Calculated properties

Calculations on NbMnCoRu in F-43m, No. 216 with r2SCAN yield an occupation n_4d per Ru atom of 7.4 and a normalized first moment of the occupied Ru 4d projected density of states about EF of -2.86 eV.

With r2SCAN, we obtain for Cr3SiB4 in Pmmm an electric field gradient Vzz at Si of -1.17 ×10²¹ V/m² and an asymmetry parameter η of the Si EFG tensor of 0.43.

With r²SCAN+rVV10, we obtain for Rb2OsBr5Cl in I4mm, No. 107 a ⟨q_Bader⟩(Rb) of 0.86 e, a ⟨q_Bader⟩(Os) of 1.21 e, a ⟨q_Bader⟩(Br) of -0.48 e and a ⟨q_Bader⟩(Cl) of -0.52 e.

Calculations on Ba3Rh8B6 in Fmmm, No. 69 with r2SCAN yield a reflectance at 450 nm of 42 %, a reflectance at 550 nm of 45 %, a reflectance at 633 nm of 49 % and a reflectance at 650 nm of 49 %.

Calculations on Sr2CdRhO6 in P2_1/c, No. 14 with r²SCAN shifted to the HSE06 gap yield a calculated absorption onset energy minus bandgap of 0.04 eV, a lowest photon energy with direct absorption coefficient α_dir ≥ 10 μm⁻¹ of 1.71 eV, an optical absorption coefficient for vertical transitions at a wavelength of 589 nm of 41 per μm and a theoretical maximum power conversion efficiency of a 0.5 μm thick solar cell from direct absorption of 29.5 %.

Calculations on C20H32MnN6O12 in P-1, No. 2 with r²SCAN+rVV10 shifted to the HSE06 gap yield a n(0) of 1.62, an electronic dielectric constant of 2.61, a refractive index at a wavelength of 589 nm of 1.64, a long-wavelength Δn of 0.276, a birefringence Δn at 589 nm of 0.300 and a constringence of 41.

Calculations on AgSb(SO4)2 in R-3 with r2SCAN yield a minimum sulfur–oxygen bond distance d_min of 1.45 Å, a minimum antimony–oxygen bond distance d_min of 2.31 Å and a minimum silver–oxygen bond distance d_min of 2.83 Å.

With r2SCAN, we obtain for U2Ni21B6 in Fm-3m, No. 225 an occupation n_6d per U atom of 3.7, a normalized first moment of the occupied U 6d projected density of states about EF of -3.86 eV, an occupation n_5f per U atom of 2.9, a normalized first moment of the occupied U 5f projected density of states about EF of -1.98 eV, an occupation n_3d per Ni atom of 8.8 and a normalized first moment of the occupied Ni 3d projected density of states about EF of -2.28 eV.

Calculations on Mg4Ir3Cu in I4/mmm, No. 139 with r2SCAN yield a free-carrier plasma energy without interband screening of 5.64 eV, a lowest bare plasma energy over all polarisations of 5.29 eV, an energy of the lowest-lying plasmon of 15.89 eV, a plasmonic figure of merit −ε′/ε″ at 633 nm of 0.73, an αs (opaque sample) of 31 % and a visible light transmission (VLT) through a 10 nm film of 30 %.

With r2SCAN, we obtain for Li4Tb3BiS8 in R-3m, No. 166 a minimum lithium–sulfur bond distance d_min of 2.71 Å, a minimum terbium–sulfur bond distance d_min of 2.75 Å and a minimum bismuth–sulfur bond distance d_min of 2.80 Å.

With r2SCAN, we obtain for SrVTeO6 in P312, No. 149 a Curie–Weiss temperature of -41 K.

Calculations on Ca4ZrTi3Si4O20 in P-1 with HSE06 yield a calculated fundamental gap including spin–orbit effects of 4.66 eV.